With PBEsol, we obtain for vacancy-ordered double perovskite Cs2RuBr6 an average volume per atom of 32 A^3/atom.